Relaxed structures from a DFT study of these cases:
- an O vacancy with 2 N in place of 2 O beside it near the interface of amorphous SiO2 on amorphous InGaZnO4
- an O vacancy near the interface of amorphous SiO2 on amorphous InGaZnO4

They can include metastable forms and reference structures, such as a clean host or a free molecule. Learned potentials proposed many of the starting structures, and made any amorphous part.

A periodic cell (Ga20In20N2O147Si35Zn20, charge +3, net moment 1 μB), relaxed in r2SCAN:
244
Lattice="11 0 0 0 11 0 0 0 26.3236" pbc="T T T"
O 6.922 4.569 0.023
Si 9.382 10.104 0.075
O 4.755 10.307 0.137
O 7.686 10.012 0.193
O 9.879 0.559 0.425
Zn 8.926 2.13 0.421
O 6.789 1.925 0.487
Zn 0.504 5.84 0.494
O 1.615 7.5 0.512
O 4.704 3.748 0.641
Ga 6.316 0.171 0.727
O 2.148 2.509 0.719
O 2.09 10.404 0.807
In 5.466 5.833 0.949
O 9.606 6.049 0.986
O 10.076 9.066 1.139
O 6.697 7.512 1.152
Ga 0.966 8.796 1.837
Zn 3.046 3.903 1.909
In 8.696 7.627 1.852
O 9.189 3.248 1.998
O 1.151 4.79 2.122
In 1.878 1.016 2.161
O 6.054 10.878 2.511
Zn 4.593 9.467 2.64
Ga 10.791 3.658 2.745
O 4.323 5.471 2.687
O 2.732 8.526 2.838
Zn 7.946 2.443 3.122
O 0 7.555 3.062
O 0.723 10.314 3.141
O 3.487 0.004 3.333
O 0.549 2.112 3.393
O 3.24 2.626 3.425
O 6.16 2.916 3.439
O 8.203 8.659 3.607
Zn 3.701 7.07 3.731
Ga 5.532 4.591 3.817
O 6.999 5.713 3.814
Zn 0.882 5.987 3.768
Zn 7.415 10.371 3.846
In 5.022 1.271 4.002
Ga 2.234 9.897 4.15
O 8.546 0.955 4.2
O 5.156 8.332 4.253
O 10.417 4.584 4.37
In 10.625 0.693 4.659
In 9.988 8.279 4.737
Zn 6.858 7.518 4.778
O 2.42 6.228 4.925
Ga 2.523 2.271 5.092
In 8.495 5.063 5.106
O 6.205 0.007 5.31
O 1.715 0.636 5.41
O 4.766 4.694 5.495
O 2.635 9.096 5.727
O 8.567 7.052 5.753
O 10.554 9.931 5.777
O 4.21 1.952 5.905
Zn 5.039 9.384 5.966
O 7.412 3.457 6.075
O 0.185 7.116 6.095
O 1.825 3.603 6.233
Zn 10.859 3.68 6.185
In 7.816 1.308 6.315
O 10.019 1.928 6.34
Ga 3.101 5.045 6.266
Ga 1.898 7.59 6.477
Ga 5.57 3.658 6.826
O 6.186 8.028 6.98
O 9.526 4.919 7.077
In 1.9 10.553 7.247
O 2.951 6.438 7.458
Ga 10.017 6.74 7.474
O 8.136 10.616 7.504
Ga 4.431 1.055 7.602
Zn 9.985 9.907 7.628
O 4.235 10.228 7.558
O 6.024 1.969 7.696
O 3.855 3.947 7.881
Ga 7.489 8.931 7.884
Ga 8.097 4.122 8.036
O 6.392 4.966 7.967
O 2.683 1.286 8.233
O 1.529 8.691 8.209
O 9.171 8.186 8.273
Zn 10.245 1.708 8.351
Ga 2.257 3.052 8.385
Zn 5.637 6.743 8.409
O 0.239 0.056 8.53
O 8.376 2.333 8.572
O 0.457 3.29 8.736
O 0.277 6.237 8.845
In 2.232 7.021 9.395
Ga 6.69 1.731 9.478
O 4.292 7.697 9.532
O 6.781 9.18 9.6
In 4.692 9.698 9.647
Zn 4.6 4.195 9.726
Ga 10.727 4.712 9.676
O 4.953 0.801 9.754
N 8.834 4.775 9.753
Zn 0.846 9.633 9.973
O 2.97 3.074 10.223
O 6.3 3.408 10.302
O 6.287 6.344 10.533
O 3.404 5.616 10.626
O 2.778 10.129 10.729
O 7.464 0.815 10.899
In 3.073 1.144 10.881
Ga 7.322 4.937 10.863
In 8.175 9.885 10.905
O 10.207 10.283 10.914
O 1.387 7.997 11.167
Ga 4.707 6.793 11.325
O 0.48 4.943 11.378
O 9.707 2.44 11.513
Zn 2.326 4.266 11.563
Ga 10.569 0.84 11.864
O 1.248 1.551 11.993
O 4.705 8.498 12.114
In 7.76 2.39 12.186
In 0.423 6.756 12.547
Zn 10.469 3.816 12.642
O 7.593 4.467 12.627
O 5.667 2.481 12.657
In 2.701 9.034 12.708
O 7.541 9.348 12.84
O 3.558 0.946 13.046
O 4.584 5.674 13.107
O 9.852 0.003 13.459
O 2.447 4.141 13.492
O 2.276 6.858 13.527
N 10.298 8.313 13.519
Si 5.005 1.322 13.629
Ga 5.713 9.059 13.595
O 5.942 0.019 13.744
O 10.156 5.47 13.685
Zn 8.479 7.947 13.842
O 1.333 10.157 13.808
In 5.938 4.262 13.946
In 1.855 1.979 13.989
Si 3.162 5.562 13.969
Zn 7.886 0 14.139
O 8.182 1.956 14.243
O 10.825 2.638 14.169
Si 10.805 9.863 14.161
O 6.673 7.691 14.553
O 4.06 9.151 14.572
O 5.01 2.461 14.807
Si 9.495 2.475 15.092
Si 9.781 5.383 15.269
O 3.523 5.529 15.536
O 9.115 3.956 15.626
O 6.411 5.188 15.627
O 8.683 6.573 15.56
O 10.318 9.878 15.719
Si 7.032 6.629 15.776
O 2.329 1.915 15.914
O 0.116 5.624 16.119
Si 4.059 9.586 16.156
O 9.833 1.436 16.271
O 5.383 10.518 16.309
O 7.907 10.725 16.406
O 2.75 10.407 16.595
Si 9.532 10.908 16.707
O 4.455 3.629 17.09
Si 3.633 5.008 17.081
O 4.273 8.344 17.141
Si 2.51 0.926 17.163
O 6.683 7.281 17.189
Si 6.518 0.097 17.282
O 6.318 1.692 17.435
O 2.121 4.834 17.636
Si 0.626 5.454 17.649
Si 4.983 2.438 18.034
O 4.473 6 18.048
Si 5.27 7.397 17.993
O 1.21 0.944 18.109
O 3.796 1.335 18.078
O 9.921 10.679 18.232
O 0.641 6.949 18.265
O 10.599 4.503 18.459
O 6.54 10.4 18.726
Si 10.93 0.691 19.047
O 10.069 2.037 19.276
O 5.743 7.999 19.42
O 5.38 3.028 19.482
O 2.645 8.066 19.611
Si 1.19 7.356 19.725
Si 10.351 3.551 19.752
Si 5.898 9.543 19.95
O 4.37 9.936 20.326
O 0.376 0.033 20.431
O 3.15 4.004 20.43
O 0.199 8.399 20.462
O 1.344 6.004 20.585
O 0.683 3.489 20.653
Si 4.723 3.833 20.715
O 9.117 4.105 20.661
O 5.307 5.338 20.887
Si 3.36 8.798 20.881
Si 1.794 4.548 21.099
Si 0.647 9.714 21.315
O 6.753 9.761 21.285
O 2.208 9.553 21.719
O 4.07 7.637 21.772
O 4.954 3.015 22.087
Si 5.049 6.391 22.091
Si 8.836 3.975 22.251
O 6.5 6.976 22.442
O 7.549 3.05 22.533
O 1.961 4.673 22.698
O 10.839 9.839 22.683
O 8.92 8.056 22.827
Si 6.772 10.379 22.804
O 6.09 0.84 22.876
O 10.201 3.442 22.936
Si 6.131 2.435 23.024
O 8.571 5.419 22.997
O 8.351 10.624 23.119
Si 7.89 6.888 23.213
O 4.415 5.545 23.35
Si 9.458 9.488 23.39
Si 2.962 5.04 23.9
O 6.092 9.399 23.874
Si 10.606 3.464 24.504
O 5.829 2.862 24.569
O 2.4 6.329 24.73
O 0.761 2.368 24.785
O 3.016 3.689 24.818
O 7.631 6.931 24.83
O 9.734 9.428 24.975
O 3.003 0.912 25.147
O 10.928 4.944 25.132
O 2.891 9.08 25.069
O 9.144 3.198 25.216
Si 2.259 2.364 25.417
In 8.746 5.278 25.626
In 6.239 8.448 25.632
Si 2.81 7.567 25.694
Si 3.17 10.463 25.902
Si 5.998 3.226 26.129
O 4.362 7.277 26.182

A periodic cell (Ga20In20N2O147Si35Zn20, charge +4), relaxed in r2SCAN:
244
Lattice="11 0 0 0 11 0 0 0 26.3236" pbc="T T T"
O 6.904 4.549 0.012
Si 9.315 10.106 0.095
O 7.629 9.992 0.184
O 4.713 10.271 0.163
O 6.738 1.906 0.446
O 9.771 0.572 0.494
Zn 0.474 5.823 0.509
O 1.576 7.488 0.516
Zn 8.836 2.164 0.571
O 4.666 3.765 0.603
Ga 6.274 0.165 0.725
O 2.16 2.5 0.722
O 2.044 10.391 0.811
In 5.428 5.817 0.922
O 9.565 6.035 0.971
O 6.641 7.506 1.161
O 10.018 9.07 1.161
In 8.636 7.603 1.849
Ga 0.952 8.793 1.835
Zn 3.03 3.889 1.918
O 9.076 3.257 2.147
O 1.102 4.766 2.13
In 1.875 1.018 2.172
O 6.05 10.841 2.509
Zn 4.588 9.439 2.601
O 4.296 5.457 2.673
Ga 10.739 3.653 2.788
O 2.748 8.506 2.836
O 0.004 7.538 3.058
O 6.036 2.902 3.226
O 0.729 10.283 3.15
O 0.461 2.064 3.331
O 3.494 10.98 3.313
Zn 7.874 2.499 3.394
O 3.159 2.59 3.432
O 8.186 8.636 3.621
Zn 3.699 7.042 3.727
Ga 5.531 4.572 3.782
O 6.988 5.712 3.832
Zn 0.88 5.966 3.77
Zn 7.402 10.35 3.848
In 5.016 1.257 3.98
Ga 2.248 9.881 4.147
O 8.546 0.896 4.242
O 5.163 8.3 4.259
O 10.411 4.591 4.413
In 10.64 0.661 4.654
In 9.992 8.251 4.734
Zn 6.849 7.498 4.812
O 2.414 6.219 4.934
Ga 2.555 2.259 5.145
In 8.462 5.035 5.171
O 6.186 10.966 5.295
O 1.737 0.618 5.402
O 4.764 4.671 5.459
O 7.333 3.291 5.672
O 8.544 7.048 5.732
O 2.667 9.078 5.724
O 10.582 9.897 5.77
O 4.255 1.942 5.899
Zn 5.025 9.375 5.96
O 0.173 7.098 6.118
Zn 10.88 3.693 6.198
In 7.867 1.302 6.35
O 10.08 1.92 6.326
O 1.851 3.6 6.266
Ga 3.139 5.034 6.285
Ga 1.905 7.565 6.452
Ga 5.654 3.624 6.732
O 6.213 8.013 6.954
O 9.504 4.902 7.108
In 1.957 10.547 7.249
O 2.973 6.445 7.449
Ga 10.074 6.7 7.546
O 8.182 10.585 7.489
Ga 4.482 1.058 7.628
Zn 10.032 9.876 7.621
O 4.273 10.224 7.556
O 6.093 1.966 7.654
O 6.553 4.988 7.734
O 3.933 3.954 7.882
Ga 7.515 8.912 7.882
O 2.716 1.298 8.194
O 1.533 8.702 8.212
Zn 10.306 1.738 8.335
Ga 8.158 4.205 8.272
O 9.203 8.167 8.267
Ga 2.315 3.065 8.408
Zn 5.686 6.695 8.408
O 0.255 0.065 8.508
O 8.429 2.362 8.467
O 0.506 3.293 8.778
O 0.35 6.199 8.855
In 2.285 7.03 9.394
Ga 6.736 1.747 9.453
O 4.34 7.689 9.499
O 6.835 9.164 9.602
O 5.006 0.809 9.705
Zn 4.653 4.199 9.749
Ga 10.768 4.705 9.745
In 4.743 9.686 9.672
N 8.908 4.884 9.874
Zn 0.912 9.645 9.981
O 6.422 3.481 10.146
O 3.037 3.069 10.233
O 6.24 6.256 10.469
O 3.417 5.616 10.621
O 2.828 10.153 10.712
O 7.595 0.834 10.803
In 8.259 9.893 10.883
O 10.295 10.326 10.89
In 3.166 1.16 10.954
Ga 7.386 4.97 10.953
O 1.427 8.012 11.144
O 0.524 4.957 11.429
Ga 4.721 6.766 11.361
O 9.742 2.47 11.536
Zn 2.361 4.262 11.574
Ga 10.624 0.874 11.897
O 1.302 1.589 12.013
O 4.729 8.501 12.085
In 7.766 2.368 12.191
O 5.689 2.37 12.482
In 0.415 6.801 12.546
Zn 10.491 3.836 12.682
O 7.555 4.436 12.686
In 2.724 9.042 12.717
O 7.569 9.344 12.789
O 3.587 0.907 13.075
O 4.604 5.664 13.108
O 9.834 0.01 13.433
N 10.253 8.323 13.447
O 2.478 4.151 13.502
O 2.295 6.873 13.49
Si 5.058 1.357 13.611
Ga 5.721 9.088 13.577
O 5.987 0.011 13.718
O 10.181 5.482 13.699
Zn 8.476 7.97 13.81
O 1.309 10.129 13.771
In 1.934 2.018 14.019
In 5.862 4.105 13.993
Si 3.179 5.586 13.969
Si 10.774 9.831 14.113
Zn 7.891 0.03 14.199
O 10.845 2.631 14.163
O 8.2 1.977 14.253
O 6.692 7.711 14.497
O 4.072 9.159 14.556
O 4.978 2.382 14.846
Si 9.518 2.487 15.102
Si 9.774 5.408 15.282
O 3.494 5.578 15.542
O 8.654 6.575 15.55
O 9.142 3.966 15.636
O 6.374 5.201 15.573
Si 7.003 6.629 15.73
O 10.302 9.887 15.683
O 2.16 2.002 15.992
O 0.096 5.67 16.14
Si 4.059 9.633 16.134
O 9.859 1.444 16.275
O 5.404 10.527 16.295
O 7.916 10.754 16.398
O 2.756 10.494 16.51
Si 9.547 10.914 16.694
O 4.447 3.69 17.102
Si 3.606 5.051 17.087
O 6.621 7.321 17.118
Si 2.488 0.966 17.174
O 4.218 8.409 17.152
Si 6.521 0.132 17.272
O 6.327 1.726 17.425
O 2.098 4.865 17.647
Si 0.604 5.484 17.667
O 3.8 1.375 18.041
Si 4.989 2.479 18.003
O 4.433 6.057 18.049
Si 5.236 7.445 17.964
O 1.239 0.904 18.186
O 9.929 10.679 18.221
O 0.617 6.975 18.293
O 10.58 4.527 18.479
O 6.538 10.443 18.723
Si 10.911 0.689 19.067
O 10.062 2.049 19.267
O 5.742 8.032 19.387
O 5.378 3.047 19.467
O 2.631 8.089 19.628
Si 1.181 7.37 19.746
Si 10.334 3.561 19.759
Si 5.892 9.569 19.93
O 4.367 9.959 20.323
O 3.127 3.995 20.413
O 0.309 0.042 20.472
O 0.192 8.403 20.502
O 1.347 6.012 20.595
O 0.655 3.495 20.674
Si 4.702 3.842 20.694
O 9.106 4.106 20.69
O 5.267 5.353 20.882
Si 3.354 8.828 20.886
Si 1.782 4.548 21.094
Si 0.635 9.726 21.341
O 6.746 9.761 21.276
O 2.204 9.594 21.724
O 4.07 7.671 21.781
O 4.931 3.02 22.066
Si 5.027 6.405 22.088
Si 8.816 3.966 22.273
O 6.493 6.964 22.439
O 7.522 3.054 22.547
O 1.947 4.663 22.696
O 10.839 9.835 22.721
Si 6.755 10.381 22.789
O 6.068 0.84 22.866
O 8.915 8.049 22.86
Si 6.097 2.436 23.008
O 10.153 3.399 22.989
O 8.56 5.407 23.053
O 8.333 10.619 23.119
Si 7.871 6.888 23.226
O 4.392 5.565 23.355
Si 9.446 9.491 23.405
Si 2.947 5.028 23.894
O 6.071 9.402 23.864
O 5.783 2.868 24.547
Si 10.591 3.414 24.543
O 2.36 6.298 24.746
O 0.756 2.335 24.809
O 3.003 3.671 24.803
O 7.593 6.938 24.843
O 9.713 9.467 24.996
O 10.899 4.918 25.143
O 2.848 9.064 25.071
O 2.998 0.891 25.157
O 9.164 3.16 25.329
Si 2.263 2.349 25.42
In 8.711 5.268 25.592
In 6.188 8.442 25.624
Si 2.771 7.549 25.691
Si 3.132 10.441 25.909
Si 5.961 3.218 26.105
O 4.326 7.269 26.173

A periodic cell (Ga20In20N2O147Si35Zn20, charge +2), relaxed in HSE06:
244
Lattice="11 0 0 0 11 0 0 0 26.3236" pbc="T T T"
O 6.899 4.585 0.013
Si 9.337 10.105 0.053
O 4.726 10.351 0.094
O 7.645 10.011 0.182
O 9.816 0.573 0.331
O 6.75 1.938 0.429
Zn 8.893 2.162 0.44
Zn 0.477 5.868 0.512
O 1.605 7.527 0.502
O 4.673 3.79 0.58
Ga 6.282 0.193 0.688
O 2.153 2.525 0.701
O 2.083 10.444 0.794
In 5.431 5.846 0.908
O 9.578 6.088 0.989
O 6.708 7.488 1.094
O 10.042 9.101 1.141
Ga 0.964 8.817 1.842
Zn 3.034 3.915 1.908
In 8.674 7.659 1.851
O 9.152 3.254 2.031
O 1.114 4.799 2.136
In 1.884 1.045 2.157
O 6.051 10.897 2.471
Zn 4.59 9.496 2.632
O 4.335 5.492 2.663
Ga 10.755 3.668 2.77
O 2.722 8.549 2.827
O 0.01 7.57 3.06
O 0.735 10.333 3.117
Zn 7.915 2.481 3.208
O 3.491 0.029 3.318
O 0.505 2.1 3.343
O 6.088 2.941 3.273
O 3.195 2.623 3.411
O 8.212 8.666 3.614
Zn 3.699 7.091 3.715
Ga 5.552 4.609 3.789
Zn 0.868 5.989 3.796
Zn 7.42 10.398 3.807
O 7.007 5.731 3.855
In 5.02 1.309 3.961
Ga 2.236 9.925 4.134
O 8.567 0.952 4.191
O 5.157 8.355 4.203
O 10.385 4.593 4.399
In 10.635 0.699 4.643
In 10.01 8.271 4.734
Zn 6.873 7.536 4.774
O 2.432 6.249 4.935
Ga 2.544 2.28 5.108
O 6.198 0.057 5.248
In 8.466 5.057 5.177
O 1.726 0.649 5.385
O 4.759 4.69 5.457
O 2.653 9.129 5.706
O 10.604 9.923 5.731
O 7.335 3.365 5.8
O 8.636 7.047 5.753
O 4.242 1.976 5.88
Zn 5.073 9.473 5.895
O 0.249 7.129 6.109
O 1.82 3.639 6.178
Zn 10.848 3.689 6.208
Ga 3.112 5.031 6.249
In 7.847 1.333 6.307
O 10.044 1.924 6.321
Ga 1.967 7.613 6.48
Ga 5.63 3.635 6.732
O 6.223 8.075 6.84
O 9.474 4.918 7.146
In 1.923 10.564 7.227
O 3.18 6.507 7.406
O 8.152 10.576 7.378
Ga 10.058 6.737 7.458
O 4.275 10.244 7.537
Ga 4.459 1.071 7.603
Zn 9.992 9.913 7.574
O 6.045 1.997 7.673
O 6.427 5.035 7.791
O 3.843 3.962 7.863
Ga 7.509 8.903 7.857
Zn 5.302 6.748 7.962
O 2.699 1.301 8.147
O 9.203 8.18 8.246
O 1.637 8.682 8.196
Zn 10.264 1.723 8.337
Ga 8.07 4.229 8.254
Ga 2.294 3.035 8.445
O 0.255 0.04 8.484
O 8.385 2.401 8.488
O 0.491 3.299 8.736
O 0.399 6.213 8.783
In 2.331 7.046 9.406
Ga 6.707 1.785 9.466
O 4.42 7.672 9.497
O 6.822 9.245 9.541
In 4.736 9.702 9.618
O 4.976 0.826 9.71
Zn 4.639 4.173 9.697
Ga 10.807 4.742 9.681
N 8.911 4.851 9.892
Zn 0.903 9.655 9.98
O 6.415 3.56 10.123
O 3.026 3.041 10.242
O 3.525 5.622 10.605
O 2.846 10.141 10.711
O 7.582 0.831 10.765
O 6.564 6.51 10.94
In 8.22 9.89 10.873
O 10.258 10.291 10.902
In 3.203 1.141 11.011
Ga 7.38 4.959 11.042
O 1.442 7.974 11.148
Ga 4.844 6.787 11.331
O 0.569 4.938 11.373
O 9.747 2.393 11.534
Zn 2.43 4.289 11.573
Ga 10.644 0.819 11.908
O 1.325 1.519 12.043
O 4.714 8.495 12.103
In 7.793 2.281 12.215
O 5.718 2.306 12.432
Zn 10.53 3.778 12.631
In 0.483 6.734 12.554
O 7.616 4.31 12.727
In 2.747 9 12.71
O 7.582 9.343 12.779
O 3.613 0.933 13.11
O 4.626 5.59 13.129
O 2.477 4.135 13.504
O 2.333 6.833 13.497
N 10.304 8.252 13.494
O 9.901 10.944 13.457
Si 5.105 1.364 13.614
Ga 5.746 9.081 13.562
O 10.207 5.433 13.667
Zn 8.459 7.877 13.727
O 5.995 10.997 13.738
O 1.353 10.034 13.808
In 1.961 2.012 14.043
In 5.909 4.076 14
Si 3.216 5.546 13.977
O 10.885 2.6 14.155
Si 10.824 9.794 14.161
Zn 7.916 10.95 14.172
O 8.261 1.885 14.256
O 6.692 7.708 14.52
O 4.104 9.146 14.562
O 5.058 2.382 14.841
Si 9.569 2.428 15.084
Si 9.791 5.349 15.24
O 8.679 6.527 15.492
O 9.174 3.908 15.615
O 6.394 5.194 15.573
O 3.498 5.559 15.555
Si 7.03 6.615 15.717
O 10.315 9.818 15.713
O 2.128 1.921 16.007
O 0.101 5.639 16.117
Si 4.103 9.607 16.131
O 9.912 1.393 16.268
O 5.432 10.516 16.313
O 7.942 10.739 16.427
O 2.793 10.434 16.542
Si 9.57 10.878 16.703
O 4.424 3.667 17.12
Si 3.629 5.048 17.094
O 6.701 7.277 17.136
O 4.297 8.372 17.131
Si 2.507 0.914 17.178
Si 6.545 0.128 17.28
O 6.342 1.718 17.442
Si 0.607 5.476 17.643
O 2.117 4.907 17.66
O 3.821 1.338 18.04
Si 4.987 2.455 17.999
O 4.485 6.041 18.043
Si 5.305 7.418 17.953
O 1.298 0.808 18.238
O 9.958 10.641 18.227
O 0.572 6.967 18.273
O 10.603 4.499 18.449
O 6.562 10.442 18.732
Si 10.947 0.642 19.072
O 10.118 2.017 19.233
O 5.788 8.023 19.378
O 5.37 3.022 19.466
O 2.603 8.092 19.577
Si 10.362 3.528 19.722
Si 1.163 7.363 19.714
Si 5.907 9.56 19.921
O 4.37 9.928 20.282
O 0.27 0.015 20.506
O 3.142 3.991 20.451
O 1.356 6.005 20.55
O 0.186 8.382 20.496
O 9.111 4.046 20.624
O 0.673 3.495 20.651
Si 4.719 3.82 20.696
Si 3.346 8.808 20.832
O 5.298 5.326 20.869
Si 1.784 4.555 21.087
Si 0.635 9.695 21.346
O 6.736 9.78 21.271
O 4.051 7.635 21.709
O 2.212 9.574 21.687
O 4.965 2.998 22.06
Si 5.023 6.393 22.052
Si 8.829 3.965 22.213
O 6.465 6.983 22.422
O 7.555 3.035 22.517
O 1.921 4.713 22.684
O 10.874 9.768 22.746
O 8.896 8.047 22.789
Si 6.791 10.384 22.787
O 6.11 0.842 22.9
O 10.182 3.461 22.939
O 8.548 5.425 22.892
Si 6.136 2.438 23.008
O 8.377 10.615 23.071
Si 7.87 6.873 23.16
O 4.376 5.562 23.311
Si 9.449 9.457 23.382
Si 2.932 5.065 23.878
O 6.128 9.403 23.862
O 5.817 2.904 24.534
Si 10.577 3.505 24.506
O 2.393 6.352 24.724
O 0.728 2.411 24.797
O 2.983 3.71 24.784
O 7.622 6.899 24.777
O 9.659 9.373 24.974
O 2.959 0.935 25.111
O 10.892 4.987 25.128
O 2.861 9.107 25.057
O 9.127 3.245 25.232
Si 2.234 2.39 25.401
In 8.723 5.306 25.647
In 6.26 8.44 25.599
Si 2.795 7.597 25.681
Si 3.145 10.496 25.88
Si 5.975 3.251 26.097
O 4.351 7.311 26.16

A periodic cell (Ga20In20N2O147Si35Zn20, charge +2, net moment 2 μB), relaxed in HSE06:
244
Lattice="11 0 0 0 11 0 0 0 26.3236" pbc="T T T"
O 6.902 4.583 0.016
Si 9.344 10.104 0.049
O 4.757 10.351 0.041
O 7.654 10.009 0.184
O 9.828 0.572 0.317
O 6.756 1.934 0.448
Zn 8.902 2.157 0.421
Zn 0.473 5.872 0.498
O 1.602 7.533 0.503
O 4.679 3.782 0.586
Ga 6.288 0.184 0.697
O 2.157 2.519 0.696
O 2.126 10.447 0.8
In 5.43 5.842 0.915
O 9.573 6.095 0.968
O 6.686 7.498 1.093
O 10.047 9.103 1.14
In 8.66 7.665 1.818
Ga 0.968 8.809 1.85
Zn 3.032 3.906 1.908
O 9.152 3.257 2.008
O 1.113 4.794 2.114
In 1.908 1.038 2.163
O 6.041 10.862 2.476
Ga 10.758 3.659 2.747
O 4.329 5.474 2.668
Zn 4.597 9.466 2.687
O 2.74 8.534 2.841
O 0.016 7.567 3.057
O 0.748 10.324 3.108
Zn 7.907 2.478 3.167
O 0.496 2.087 3.321
O 6.08 2.908 3.299
O 3.499 0.007 3.35
O 3.18 2.603 3.406
O 8.192 8.649 3.584
Zn 3.693 7.065 3.737
Ga 5.537 4.581 3.798
O 7 5.693 3.822
Zn 0.872 5.981 3.771
Zn 7.428 10.385 3.811
In 5.032 1.27 3.993
Ga 2.23 9.91 4.149
O 8.551 0.96 4.174
O 5.156 8.317 4.268
O 10.394 4.587 4.375
In 10.623 0.701 4.625
In 9.974 8.254 4.715
Zn 6.865 7.497 4.759
O 2.417 6.225 4.929
Ga 2.54 2.257 5.109
In 8.474 5.048 5.148
O 6.221 0.01 5.275
O 1.7 0.632 5.39
O 4.756 4.672 5.47
O 8.578 7.038 5.727
O 2.607 9.104 5.724
O 10.504 9.931 5.697
O 7.354 3.383 5.836
O 4.222 1.926 5.869
Zn 5.095 9.404 5.968
O 0.186 7.135 6.098
O 1.84 3.609 6.211
Zn 10.87 3.695 6.178
In 7.847 1.336 6.293
O 10.044 1.94 6.299
Ga 3.113 5.038 6.272
Ga 1.9 7.594 6.48
Ga 5.65 3.683 6.779
O 6.229 8.061 6.993
O 9.512 4.923 7.111
In 1.941 10.565 7.241
O 2.929 6.429 7.458
Ga 10.039 6.748 7.481
O 4.259 10.248 7.54
O 8.161 10.648 7.471
Ga 4.462 1.077 7.592
Zn 10.01 9.928 7.565
O 6.053 1.997 7.654
O 6.517 5.029 7.814
O 3.894 3.953 7.871
Ga 7.522 8.976 7.887
O 2.707 1.308 8.16
Ga 8.14 4.189 8.191
O 9.198 8.21 8.239
O 1.57 8.712 8.215
Zn 10.282 1.733 8.313
Ga 2.301 3.051 8.413
Zn 5.72 6.768 8.433
O 0.26 0.065 8.476
O 8.407 2.38 8.492
O 0.5 3.321 8.742
O 0.298 6.264 8.853
Ga 6.716 1.764 9.442
In 2.272 7.052 9.397
O 4.329 7.714 9.526
O 6.822 9.212 9.6
In 4.721 9.715 9.62
O 4.983 0.819 9.705
Zn 4.615 4.186 9.728
Ga 10.791 4.741 9.699
N 8.895 4.836 9.865
Zn 0.888 9.67 9.976
O 6.378 3.496 10.133
O 3.01 3.049 10.235
O 6.306 6.338 10.514
O 3.436 5.624 10.612
O 2.842 10.163 10.737
O 7.572 0.85 10.787
Ga 7.325 4.941 10.939
In 8.227 9.925 10.896
O 10.261 10.331 10.912
In 3.197 1.161 11.001
O 1.429 8.007 11.169
Ga 4.737 6.785 11.34
O 0.539 4.956 11.394
O 9.734 2.436 11.546
Zn 2.378 4.268 11.572
Ga 10.636 0.863 11.91
O 1.318 1.564 12.047
O 4.728 8.48 12.123
In 7.772 2.349 12.189
O 5.711 2.348 12.465
In 0.476 6.763 12.56
Zn 10.513 3.813 12.653
O 7.552 4.412 12.662
In 2.744 9.04 12.706
O 7.587 9.344 12.794
O 3.611 0.952 13.104
O 4.625 5.632 13.102
O 2.49 4.151 13.504
O 2.328 6.856 13.505
N 10.326 8.296 13.523
O 9.895 10.984 13.466
Si 5.096 1.381 13.628
Ga 5.748 9.096 13.576
O 5.996 0.017 13.732
O 10.182 5.475 13.675
Zn 8.488 7.935 13.812
O 1.361 10.1 13.813
In 1.956 2.022 14.047
In 5.886 4.088 13.991
Si 3.214 5.57 13.966
Zn 7.914 0.002 14.159
O 8.25 1.945 14.237
O 10.882 2.637 14.17
Si 10.835 9.846 14.171
O 6.689 7.727 14.537
O 4.096 9.175 14.56
O 5.04 2.394 14.858
Si 9.556 2.468 15.085
Si 9.784 5.383 15.251
O 3.522 5.567 15.541
O 8.675 6.562 15.519
O 9.161 3.945 15.622
O 6.403 5.2 15.555
Si 7.021 6.625 15.725
O 10.329 9.866 15.723
O 2.12 1.938 16.011
O 0.1 5.667 16.117
Si 4.095 9.628 16.131
O 9.884 1.432 16.271
O 5.425 10.537 16.308
O 7.937 10.759 16.418
O 2.786 10.452 16.549
Si 9.562 10.914 16.707
O 4.434 3.685 17.126
Si 3.628 5.059 17.085
O 6.686 7.272 17.148
O 4.293 8.39 17.124
Si 2.499 0.933 17.184
Si 6.54 0.142 17.276
O 6.34 1.731 17.446
O 2.113 4.907 17.637
Si 0.61 5.493 17.641
O 3.815 1.358 18.043
Si 4.987 2.469 18.005
O 4.462 6.059 18.044
Si 5.289 7.432 17.957
O 1.289 0.828 18.241
O 9.942 10.674 18.232
O 0.595 6.983 18.271
O 10.599 4.524 18.449
O 6.561 10.447 18.723
Si 10.939 0.665 19.079
O 10.112 2.041 19.239
O 5.774 8.037 19.38
O 5.373 3.029 19.473
O 2.619 8.116 19.579
Si 10.355 3.555 19.724
Si 1.183 7.378 19.714
Si 5.912 9.573 19.921
O 4.381 9.952 20.297
O 0.262 0.028 20.509
O 3.137 3.976 20.453
O 1.385 6.019 20.546
O 0.199 8.393 20.493
O 0.666 3.52 20.65
O 9.105 4.075 20.626
Si 4.715 3.823 20.703
Si 3.355 8.83 20.841
O 5.276 5.337 20.868
Si 1.789 4.564 21.087
Si 0.638 9.709 21.345
O 6.757 9.789 21.261
O 4.053 7.654 21.72
O 2.216 9.598 21.687
O 4.968 3.008 22.07
Si 5.018 6.404 22.055
Si 8.828 3.975 22.216
O 6.469 6.98 22.41
O 7.557 3.041 22.514
O 1.924 4.72 22.684
O 10.877 9.769 22.745
O 8.896 8.048 22.788
Si 6.801 10.387 22.78
O 6.117 0.843 22.89
O 10.186 3.465 22.929
O 8.546 5.428 22.916
Si 6.141 2.439 23.011
O 8.386 10.62 23.073
Si 7.865 6.88 23.166
O 4.375 5.575 23.316
Si 9.453 9.457 23.383
O 6.139 9.394 23.843
Si 2.931 5.071 23.882
O 5.83 2.892 24.542
Si 10.581 3.506 24.497
O 2.384 6.356 24.726
O 0.733 2.415 24.789
O 2.987 3.715 24.785
O 7.608 6.91 24.78
O 9.665 9.367 24.973
O 2.965 0.938 25.099
O 10.892 4.988 25.118
O 2.864 9.108 25.052
O 9.128 3.243 25.217
Si 2.238 2.39 25.397
In 8.719 5.304 25.628
In 6.234 8.453 25.597
Si 2.792 7.601 25.682
Si 3.163 10.5 25.868
Si 5.981 3.245 26.105
O 4.344 7.305 26.16
